First-principles data

DFT (PBEsol) predicts that trigonal ordered Mg₀.₂₅Zn₀.₇₅S₀.₅Se₀.₅ (space group P3m1, No. 156) (on the lattice of CdZn3S2Se2) has a calculated E_gap of 1.48 eV.
hybrid DFT (HSE06) predicts that tetragonal BGa₃P₄ (space group P4̄m2, No. 115) (+2.25% biaxial strain in the (001) plane, other dimensions held) has a calculated E_gap of 1.43 eV.
MS-PBEl gives orthorhombic Al₂GaIr₆Zn₃ (space group Immm, No. 71) (+2.4% shear strain between [001] and [010]) a calculated E_gap of 0.00 eV.
hybrid DFT (HSE06) predicts that hexagonal GeNNa (space group P6₃mc, No. 186) has a calculated E_gap of 2.68 eV.
AM05 gives rhombohedral ordered Mg₀.₂₅Zn₀.₇₅S₀.₇₅Se₀.₂₅ (space group R3m, No. 160) a calculated E_gap of 1.71 eV.
rVV10 gives B2PN (space group Amm2) a calculated E_gap of 0.56 eV.
MS-PBEl gives tetragonal AgCu₅Si (space group P4/mmm, No. 123) a calculated E_gap of 0.00 eV.
hybrid DFT (HSE06) gives tetragonal N₂TiZn (space group I4̄2d, No. 122) a calculated E_gap of 2.75 eV.
hybrid DFT (HSE06) predicts that tetragonal K₂Se₄TlV (space group I4̄2m, No. 121) (+1% uniaxial strain along [001]) has a calculated E_gap of 2.19 eV.
mBJ predicts that Sc2GaN3 (space group I4/mmm) (+1% biaxial strain in the (001) plane) has a calculated E_gap of 1.48 eV.
hybrid DFT (HSE06) gives rhombohedral AgCl₄Li₃ (space group R3m, No. 160) (+1% biaxial strain in the (0001) plane) a calculated E_gap of 4.22 eV.
HSE06+D3(BJ) predicts that trigonal CSe₂TaV (space group P3m1, No. 156) (+0.75% biaxial strain in the (11-20) plane) has a calculated E_gap of 0.00 eV.